{"compound": "Ba3Nb2Tc2O12", "space_group": "Pn-3m", "method": "DFT-HSE06", "largest atomic moment [μB]": 1.67, "magnetisation [T]": 0.00, "lead of parallel spins over the best other order [meV per magnetic atom]": -87}